DFT results

Crystal  Symmetry  System  Theory  Remark  Result
ordered Mg0.25Zn0.75S  I-42m, tetragonal  electron self-trapping  r2SCAN  no self-trapped carrier was found  energy gain of the trapped state over the delocalized state 0.00 eV
Ga7BN8  Cm, monoclinic  hole self-trapping  r2SCAN  no self-trapped carrier was found  energy gain of the trapped state over the delocalized state 0.00 eV
Sr5Ti2N6  C2/c  self-trapped electron  r2SCAN  no self-trapped carrier was found  energy gain of the trapped state over the delocalized state 0.00 eV
CdInAsS  R3m, rhombohedral  hole self-trapping  r2SCAN+rVV10  no self-trapped carrier was found  energy gain of the trapped state over the delocalized state 0.00 eV
BaV8O21  P-1, triclinic  electron self-trapping  r2SCAN  -  energy gain of the trapped state over the delocalized state 0.18 eV; energy level below the conduction band minimum 0.65 eV; energy cost of the lattice distortion 0.47 eV
BiS2  C2/m, monoclinic  hole self-trapping  r2SCAN+rVV10  no self-trapped carrier was found  energy gain of the trapped state over the delocalized state 0.00 eV
ordered Mg0.75Zn0.25Se  P-43m, cubic  electron self-trapping  r2SCAN+rVV10  no self-trapped carrier was found  energy gain of the trapped state over the delocalized state 0.00 eV
Y4Hf3O12  P-1, triclinic  hole self-trapping  r2SCAN  -  energy gain of the trapped state over the delocalized state 0.72 eV; level position above the VBM 1.93 eV; energy cost of the lattice distortion 1.21 eV; hopping energy barrier E_hop 0.35 eV
Bi3B5O12  Pnma, orthorhombic  hole self-trapping  r2SCAN+rVV10  -  energy gain of the trapped state over the delocalized state 0.62 eV; level position above the VBM 2.03 eV; energy cost of the lattice distortion 1.41 eV
ordered CdSe0.5S0.5  P3m1, trigonal  hole self-trapping  r2SCAN+rVV10  no self-trapped carrier was found  energy gain of the trapped state over the delocalized state 0.00 eV
SrSiN2  P21/c  self-trapped electron  r2SCAN  -  energy gain of the trapped state over the delocalized state 0.21 eV; energy level below the conduction band minimum 0.92 eV; energy cost of the lattice distortion 0.71 eV
monoclinic GeP  -  electron self-trapping  r2SCAN+rVV10  no self-trapped carrier was found  energy gain of the trapped state over the delocalized state 0.00 eV
Cd2ZnS3  Imm2  self-trapped hole  r2SCAN  no self-trapped carrier was found  energy gain of the trapped state over the delocalized state 0.00 eV
Cu2MoS4  P-42m, tetragonal  hole self-trapping  r2SCAN+rVV10  no self-trapped carrier was found  energy gain of the trapped state over the delocalized state 0.00 eV
monoclinic double perovskite Sr2InNbO6  -  electron self-trapping  r2SCAN  -  energy gain of the trapped state over the delocalized state 0.60 eV; energy level below the conduction band minimum 1.59 eV; energy cost of the lattice distortion 0.99 eV; hopping energy barrier E_hop 0.25 eV
PKU-5 (Al4B6O15)  -  self-trapped electron  r2SCAN  -  energy gain of the trapped state over the delocalized state 1.02 eV; energy level below the conduction band minimum 3.49 eV; energy cost of the lattice distortion 2.47 eV